Within PBEsol, Bi ad-cluster of 4 atoms on Si(111) with full H termination, one H to each top Si atom (lowest-energy structure found, unreacted with the surface) (remark: the same calculation in r2SCAN+rVV10 missed its lab check) is found to have a per-atom atomization energy of the supported cluster, to free atoms and the bare surface of 2.44 eV and a reaction energy for dissociation into adsorbed fragments of 2 and 2 atoms of 3.37 eV.